First-principles data

Crystal  Symmetry  Case  Theory  Remark  Result
molybdenum  Im-3m  71° mixed dislocation with Burgers vector 1/2⟨111⟩, slip vector 1/2⟨111⟩ on (110), line sense along ⟨111⟩, dipole configuration with 22 Å between the two cores  RPBE on PBEsol geometries  not checked against measurements  total dislocation energy per unit length, core plus elastic 1.474 eV/Å
the reaction PF2* → PF* + F* on Si-terminated Mo3Si(110)  -  -  rev-vdW-DF2  not checked against measurements  energy change of the surface reaction, each species adsorbed on its own -0.63 eV